Calculated properties

Calculations on an In atom (neighbours O at 2.09, 2.09, 2.12, 2.13 and 2.23 Å; nearest metal Ga at 2.98 Å; 2.83 Å from the defect) at interstitial H (charge 0; as H on metal; nearest metals Zn at 1.7 Å, In at 2.6 Å, In at 2.8 Å, In at 3.0 Å and Ga at 3.2 Å) in a-InGaZnO₄ (low density, 4.75 g/cc) with HSE06 on r²SCAN geometries (remark: a learned potential made the glass; the structure isn't a minimum in HSE06; this method's Ga and In couplings were 30 to 70% too small in two measured radicals; the isotropic part lacks core polarization; this form is never the stable one in HSE06) yield a ¹¹⁵In hyperfine tensor average (Axx + Ayy + Azz)/3 of -42.5 MHz, a principal value of A(¹¹⁵In) with the smallest magnitude of -40.7 MHz, a ¹¹⁵In hyperfine coupling tensor principal component (intermediate in magnitude) of -42.4 MHz and a ¹¹⁵In HFCC (largest-magnitude principal component) of -44.4 MHz.
Calculations on an In atom (neighbours O at 2.08, 2.12, 2.12, 2.14 and 2.57 Å; nearest metal Zn at 3.08 Å; 4.21 Å from the defect) at an O vacancy (charge +1; the missing O was bonded to 1 In, 1 Ga and 2 Zn; nearest metals Zn at 1.7 Å, Zn at 2.0 Å, In at 2.3 Å, Ga at 2.9 Å and Ga at 3.7 Å) in amorphous phase of In-Ga-Zn-O with 1:1:2 cation stoichiometry with HSE06 on r²SCAN geometries (remark: not checked against measurements; a learned potential made the glass; this method's Ga and In couplings were 30 to 70% too small in two measured radicals; the isotropic part lacks core polarization; this form is never the stable one in HSE06) yield a ¹¹⁵In hyperfine tensor average (Axx + Ayy + Azz)/3 of 71.5 MHz, a principal value of A(¹¹⁵In) with the smallest magnitude of 70.4 MHz, a ¹¹⁵In hyperfine coupling tensor principal component (intermediate in magnitude) of 70.7 MHz and a ¹¹⁵In HFCC (largest-magnitude principal component) of 73.4 MHz.